First-principles data

With r²SCAN+rVV10, we obtain for Y₃C₂ [P3̄m1, No. 164] a formation energy per atom of -0.4 eV atom⁻¹.
With r2SCAN, we obtain for CoYC₂ [Amm2, No. 38] an atomic volume of 12 Å^3/atom.
With strained cells' levels (r²SCAN, without spin-orbit coupling), we obtain for Ti₄Pb₂O₉F₂ [C2/m, No. 12] a valence-band deformation potential of 0.5 eV.
Calculations on WYN₃ [C2/c, No. 15] with HSE06 yield a computed band-gap energy of 3.4 eV.
Calculations on Co5Ga6 [Immm] with r2SCAN yield a signed spin polarisation of the current (majority +, minority −) of 0.00 %, a ħω_p (minimum over directions) of 2.82 eV, a highest Drude plasma frequency along any direction of 3.00 eV, a ρ_0λ of 20.9 10⁻¹⁶ Ω m², a product of bulk resistivity and mean free path along the most favourable axis of 19.7 10⁻¹⁶ Ω m² and a ρ_0λ along the worst transport axis of 21.5 10⁻¹⁶ Ω m².
With Boltzmann equation in r²SCAN, we obtain for Sc₂SrO₄ [Cmcm, No. 63] a Wigner coherence term as a fraction of the total lattice thermal conductivity at room temperature (r2SCAN, Boltzmann transport) of 4.91 %, a max/min LTC anisotropy at room temperature (DFT-r2SCAN + BTE) of 1.63, a lowest directional κ_L at room temperature (r2SCAN, phonon BTE) of 6.94 W/(m·K), a mean ratio of phonon line width to phonon frequency at room temperature (DFT-BTE, r2SCAN) of 1.93 %, a BTE-calculated mean phonon thermal conductivity κ_ph at room temperature using the r²SCAN functional of 8.70 W/(m·K) and a direction-averaged κ_L (r2SCAN, 300 K, 20 nm grains) of 4.04 W/(m·K).
With Boltzmann equation in r²SCAN, we obtain for In₂Sc₄O₉ [P3̄c1, No. 165] a Wigner coherence term as a fraction of the total lattice thermal conductivity at room temperature (r2SCAN, Boltzmann transport) of 6.11 %, a max/min LTC anisotropy at room temperature (DFT-r2SCAN + BTE) of 1.06, a lowest directional κ_L at room temperature (r2SCAN, phonon BTE) of 9.47 W/(m·K), a mean ratio of phonon line width to phonon frequency at room temperature (DFT-BTE, r2SCAN) of 1.65 %, a BTE-calculated mean phonon thermal conductivity κ_ph at room temperature using the r²SCAN functional of 9.65 W/(m·K) and a direction-averaged κ_L (r2SCAN, 300 K, 20 nm grains) of 2.97 W/(m·K).
Calculations on Li7W5O16 [Cm] with r²SCAN+U+rVV10 yield a formation energy per atom of -2.2 eV atom⁻¹.
Calculations on Ru₃V₂Si [P3̄m1, No. 164] with r2SCAN yield an incompressibility of 270 GPa.
With r2SCAN, we obtain for the (011̄2) surface plane of Al₂Zr₅C₃ [R3̄m, No. 166] a vacuum work function of 3.4 eV.
Calculations on Bi₃In₃La₂ [Pmmm, No. 47] with r²SCAN+rVV10, from the optical spectrum yield a free-carrier plasma frequency ω_p of 5.31 eV.
With r²SCAN with independent particles and HSE06's gap, at long wavelengths, we obtain for SnGeO4 [I41md] an independent-particle birefringence Δn in the long-wavelength limit of 0.077 and a n(0) (IPA) of 1.94.
Calculations on the (114̄) surface plane of V₂CuTe₄ [C2/m, No. 12] with r2SCAN yield a vacuum work function of 5.1 eV.
With r2SCAN, we obtain for V₁₀Ge₃Si₃ [Fmm2, No. 42] a formation energy per atom of -0.5 eV atom⁻¹.
Calculations on SnCu₃ [P6₃/mmc, No. 194] with r²SCAN, for the best-conducting or the mean polarisation (remark: above a zero of ε1 at 1.64 eV that is too damped to count) yield an energy of the first plasmon for the polarisation of highest conductivity or averaged over polarisations of 14.66 eV.
Calculations on SnHgTl₂S₄ [I4̄2m, No. 121] with r²SCAN+rVV10 yield a net magnetic moment μ of 0.0 μB per atom.